Simulation summary

[HSE06 hybrid DFT] beta-Ga2O3 (C2/m), N on O's site next to a vacancy of O, charge +2, spin 1/2, on the O site with 4 Ga at a mean 2.01 Å and the O site with 3 Ga at a mean 1.87 Å, about C1 symmetry, nucleus: Ga with 4 O at 1.85 to 2.08 Å and 1 N at 1.93 Å, 1.93 Å from the atom with the most spin (remark: the isotropic part lacks core polarization): ⁶⁹Ga isotropic hyperfine coupling = -126 MHz, Ga-69 dipolar hyperfine constant A_dip (A∥ = A_iso + 2A_dip) = 3.70 MHz